{"compound": "LaRuNiGa2", "space_group": "P4/nmm", "system": "neutral Ga monovacancy (4-fold site), 30-atom cell, chemical potentials of the pure elements", "method": "DFT (r2SCAN)", "remark": "doubtful: the cell's symmetry or starting geometry may have kept it from a lower structure", "formation energy [eV]": 2.2}
{"compound": "Sc2HfIr2", "space_group": "P-3m1", "system": "neutral interstitial B atom, 45-atom cell, chemical potentials of the pure elements", "method": "rev-vdW-DF2", "remark": "doubtful: it includes the strain energy of another functional's geometry", "formation energy [eV]": 1.0}
{"compound": "YScN2", "space_group": "R3m", "system": "neutral Sc monovacancy (site 2 of 4), 48-atom cell, chemical potentials of the pure elements", "method": "SevenNet-0 (machine-learned potential)", "formation energy [eV]": 7.3}
{"compound": "ZrNi2Zn3", "space_group": "P6/mmm", "system": "neutral Zr-on-Zn antisite defect, 36-atom cell, chemical potentials of the pure elements", "method": "DFT (r2SCAN)", "remark": "doubtful: the cell, or its vacuum, may be too small for this result", "formation energy [eV]": 0.1}
{"compound": "WPt6Zn", "space_group": "P4/mmm", "system": "neutral Pt-on-Zn antisite defect, 32-atom cell, chemical potentials of the pure elements", "method": "hybrid DFT (HSE06)", "remark": "doubtful: it includes the strain energy of another functional's geometry", "formation energy [eV]": 1.9}
{"compound": "Pd5Se8", "space_group": "I-4m2", "system": "neutral Pd-on-Se antisite (3-fold site), 26-atom cell, Pd-rich", "method": "r2SCAN+SOC", "remark": "doubtful: it includes the strain energy of another functional's geometry", "formation energy [eV]": 0.3}
{"compound": "Na2NiO2", "space_group": "Cmc21", "system": "neutral O vacancy (6-fold site), 30-atom cell, from the pure elements", "method": "DFT (PBEsol)", "formation energy [eV]": 3.8}
{"compound": "Ca2BiSbO6", "space_group": "R3", "system": "neutral O monovacancy (4-fold site), 40-atom cell, chemical potentials of the pure elements", "method": "MACE-MPA-0 (machine-learned potential)", "formation energy [eV]": 3.9}
{"compound": "MgY4AuZn2", "space_group": "R-3m", "system": "neutral Mg monovacancy, 32-atom cell, chemical potentials of the pure elements", "method": "r2SCAN+SOC", "remark": "doubtful: it includes the strain energy of another functional's geometry", "formation energy [eV]": 1.2}
{"compound": "Sn2Si5Ge7", "space_group": "P1", "system": "neutral Ge monovacancy (site 7 of 7), 28-atom cell, chemical potentials of the pure elements", "method": "hybrid DFT (HSE06)", "remark": "doubtful: it includes the strain energy of another functional's geometry", "formation energy [eV]": 2.8}
{"compound": "Nb2WCo9", "space_group": "R3m", "system": "neutral Co monovacancy (site 3 of 3), 36-atom cell, chemical potentials of the pure elements", "method": "r2SCAN+rVV10", "remark": "doubtful: it includes the strain energy of another functional's geometry", "formation energy [eV]": 2.0}
{"compound": "NbW3S2Se6", "space_group": "Imm2", "system": "neutral Se vacancy (site 1 of 3), 24-atom cell, from the pure elements", "method": "rVV10", "formation energy [eV]": 2.6}
{"compound": "RbH4VO2F4", "space_group": "C2/c", "system": "neutral H self-interstitial, 24-atom cell, chemical potentials of the pure elements", "method": "r2SCAN+D3(BJ)", "formation energy [eV]": 1.5}
{"compound": "Ru7IrSi8", "space_group": "Fmmm", "system": "neutral Ir-on-Si antisite defect (next to 8 Ru), 32-atom cell, chemical potentials of the pure elements", "method": "SevenNet-0 (machine-learned potential)", "formation energy [eV]": 0.9}
{"compound": "Cd3HgZn2Te6", "space_group": "P1", "system": "neutral Te monovacancy (site 2 of 6), 36-atom cell, chemical potentials of the pure elements", "method": "hybrid DFT (HSE06)", "formation energy [eV]": 2.1}
{"compound": "Sc2Co3Al", "space_group": "R-3m", "system": "neutral B interstitial, 24-atom cell, from the pure elements", "method": "OFR2", "remark": "doubtful: it includes the strain energy of another functional's geometry", "formation energy [eV]": 0.0}
{"compound": "RbScF2Cl2", "space_group": "P4/mmm", "system": "neutral Rb monovacancy, 24-atom cell, chemical potentials of the pure elements", "method": "DFT (r2SCAN)", "formation energy [eV]": 5.9}
{"compound": "AgZnIn", "space_group": "P3m1", "system": "neutral In-on-Zn antisite defect, 27-atom cell, chemical potentials of the pure elements", "method": "hybrid DFT (HSE06)", "remark": "doubtful: it includes the strain energy of another functional's geometry", "formation energy [eV]": 0.0}
{"compound": "Ba2OFAt", "space_group": "C2/m", "system": "neutral Ba vacancy (3-fold site), 30-atom cell, from the pure elements", "method": "DFT (r2SCAN)", "remark": "doubtful: it includes the strain energy of another functional's geometry", "formation energy [eV]": 8.3}
{"compound": "Mg2CdZnO4", "space_group": "Pm", "system": "neutral Mg monovacancy (site 1 of 4), 32-atom cell, chemical potentials of the pure elements", "method": "r2SCAN+D3(BJ)", "remark": "doubtful: it includes the strain energy of another functional's geometry", "formation energy [eV]": 8.8}
{"compound": "Ti5VGa6", "space_group": "Immm", "system": "neutral Ga monovacancy (next to 4 Ga, 6 Ti and 2 V), 36-atom cell, chemical potentials of the pure elements", "method": "hybrid DFT (HSE06)", "remark": "doubtful: it includes the strain energy of another functional's geometry", "formation energy [eV]": 2.8}
{"compound": "Pt4SSe6Te", "space_group": "Cm", "system": "neutral Se vacancy (site 4 of 6), 24-atom cell, from the pure elements", "method": "hybrid DFT (HSE06)", "remark": "doubtful: it includes the strain energy of another functional's geometry", "formation energy [eV]": 1.8}
{"compound": "RbCaVCl6", "space_group": "P312", "system": "neutral Cl self-interstitial, 27-atom cell, chemical potentials of the pure elements", "method": "SevenNet-0 (machine-learned potential)", "formation energy [eV]": -0.6}
{"compound": "In6GaP4As3", "space_group": "Cm", "system": "neutral Li interstitial, 28-atom cell, from the pure elements", "method": "hybrid DFT (HSE06)", "remark": "doubtful: it includes the strain energy of another functional's geometry", "formation energy [eV]": 0.3}